| Formula | Symmetry | Functional | Width of hyperbolic range [eV] | Mean interband ε2 from 800 to 2500 nm |
|---|---|---|---|---|
| Ce2CoRu intermetallic | Pmmn | r2SCAN | 0.00 | 25 |
| La8CoNi2Ir intermetallic | P2/m | r2SCAN | 0.00 | 36 |
| La2ZnGa10 | I4/mmm | r2SCAN | 0.00 | 47 |
| Sr2NiRhGa4 | Amm2 | r2SCAN | 0.00 | 38 |
| Sc6PtSb2 (scandium platinum antimonide) | P-62m | r2SCAN | 0.00 | 28 |
| Zr5ZnSb2 (zirconium zinc antimonide) | I4/mcm | r2SCAN | 0.00 | 40 |
| In6GaBi4 intermetallic | P-6m2 | r²SCAN+rVV10 | 0.00 | 105 |
| BaZn2In intermetallic | R3m | r2SCAN | 0.21 | 30 |
| Ba2Au2Sn intermetallic | C2/c | r2SCAN | 0.00 | 38 |
| Y4NiPd3 | Pmm2 | r2SCAN | 0.00 | 26 |
| C14 Laves phase ScTc2 | P63/mmc | r2SCAN | 0.00 | 62 |
| BaCa2Zn intermetallic | P4/mmm | r2SCAN | 0.00 | 26 |
| Fe3Co intermetallic | Cmcm | r2SCAN | 0.00 | 26 |
| LaTe2S | Cmcm | r²SCAN+rVV10 | 2.14 | 9.5 |
| Ca3Pd8Pt | R-3m | r2SCAN | 0.00 | 45 |
| SrPd2Ag10 | Fmmm | r2SCAN | 0.00 | 34 |
| CaY3Te4 (calcium yttrium telluride) | Cmmm | r²SCAN+rVV10 | 0.00 | 6.4 |
| La3Pt4In2Ge2 | P-3m1 | r2SCAN | 0.00 | 41 |
| NbFe4B2 (niobium iron boride) | Cmmm | r2SCAN | 0.00 | 52 |
| Hf2TaAg intermetallic | P4/mmm | r2SCAN | 0.00 | 44 |
| Sc2HfZnN (scandium hafnium zinc nitride) | P4/mmm | r2SCAN | 0.05 | 9.8 |
| CaSbTe2 | P4/mmm | r²SCAN+rVV10 | 0.00 | 3.2 |
| YCI | C2/m | r²SCAN+rVV10 | 1.83 | 8.5 |
| Y2PdAl intermetallic | P4/mmm | r2SCAN | 0.00 | 35 |
| Ba2CuZn6Ga intermetallic | R-3m | r2SCAN | 0.00 | 46 |
| Sr2NiAgP2 | P-6m2 | r2SCAN | 0.48 | 10 |
| Ge2AsTe3 | Immm | r²SCAN+rVV10 | 0.00 | 94 |
| Li4Ba intermetallic | P63/mmc | r2SCAN | 0.00 | 29 |
| WC-type CrC | - | r2SCAN | 0.00 | 22 |
| Y2ScMg intermetallic | Imm2 | r2SCAN | 0.00 | 30 |
| Mg8RhGa2 intermetallic | C2/m | r2SCAN | 0.00 | 38 |
| NiPdSn4 | P4/mmm | r2SCAN | 0.00 | 20 |